Computed values

| crystal | symmetry | case | method | remark | result |
|---|---|---|---|---|---|
| CaMg3La2Ir4 | C222 | - | MACE-MPA-0 (machine-learned potential) | - | V/N 21.9 Å3/atom |
| Cu2ZnI4 | Fmm2 | - | r²SCAN | - | formation energy -0.56 eV/atom |
| NaCaHfNbO6 | F-43m | - | r²SCAN | - | calculated minimum direct energy gap 3.016 eV |
| Ti2Au3 | Cmcm | - | GGA-PBEsol | - | formation energy -0.45 eV/atom |
| Pb6SnSSe6 | R3m | - | MACE-MPA-0 (machine-learned potential) | - | softest optical mode frequency at q = 0 (negative if unstable) 20.96 1/cm |
| Hf3Zr3NiSb2 | P-62m | - | LDA | doubtful: it includes the strain energy of another functional's geometry | formation energy -0.62 eV/atom |
| O1-NiO2 | P-3m1 | under uniaxial strain of -1.6% in the [1-100] direction | r2SCAN+D3(BJ) | doubtful: two programs disagree under rVV10 | hole effective mass (harmonic mean over directions) 3.350 m0 |
| U3Si2C2 | I4/mmm | - | mBEEF | - | net magnetic moment μ 0.75 μB per atom |
| V2GaC | P63/mmc | +0.5% uniaxial strain along [1-100] | r2SCAN+rVV10 | - | density of states within about 0.2 eV of the Fermi energy 0.560 states/eV per atom; strain-induced change in total energy 0.271 meV per atom; stress along the uniaxial loading direction (positive for tension) 1.498 GPa |
| C4N5S3 | P-1 | P = 4 GPa | r2SCAN+D3(BJ) | - | longest center-to-vertex distance in the N coordination polyhedron 1.620 Å; volume change -13.45 % |
| BaAs2O4 | R-3m | - | TASK | - | electron band mass 2.04 m0 |
| Hg5Cu3 | P4/mmm | - | GGA-PBEsol | - | V/N 17.4 Å3/atom |
| Ta3W3Mo2 | Immm | -1.2% uniaxial strain along [001] | HISS | - | calculated bandgap energy 0.00 eV |
| Y2ScGaN4 | C2/m | - | GGA-PBEsol | - | V/N 12.4 Å3/atom |
| TlNiAlF6 | P312 | +3.6% biaxial strain in the (0001) plane, other dimensions held | HSE | - | electron band mass 4.70 m0 |
| Y3CoInS7 | P6_3 | - | SevenNet-0 (machine-learned potential) | - | shear modulus (VRH average) 21.99 GPa; VRH-averaged elastic modulus E 58.12 GPa; C11 81.81 GPa; C12 39.70 GPa; C13 37.46 GPa; C33 97.10 GPa |
| Pt4NiGa | Cmmm | spins alternating (010) planes | r²SCAN | - | calculated bandgap energy 0.00 eV |
| RhNiAgIr3 | Amm2 | - | vdW-DF | - | density of states within about 0.2 eV of the Fermi energy 1.408 states/eV per atom |
| TaCoTe2 | P2_1/c | - | GAM | - | density of states within about 0.4 eV of the Fermi energy 0.756 states/eV per atom |
| RuRhCo2Al4 | I4/mmm | - | r²SCAN | - | density of states within about 0.2 eV of the Fermi energy 0.240 states/eV per atom |
| TaTi3C2Si2 | Pmm2 | - | GGA-PBEsol | doubtful: the average over energy may be far from the value at the Fermi level itself, and can even change the other way | density of states within about 0.2 eV of the Fermi energy 0.553 states/eV per atom |
| BSiAsN4 | R3 | at the lattice parameters of BSiPN4 | WC | - | calculated minimum direct energy gap 4.661 eV |
| V2Pt3 | Immm | (100) biaxial strain, ε∥ = +3%, ε⊥ = 0 | GGA-PBEsol | - | calculated bandgap energy 0.00 eV |
| MgGa2HfO6 | R3 | under uniaxial strain of +1.5% in the [0001] direction | HSE06+BSE | - | RI at 589 nm (incl. excitons) 2.066 |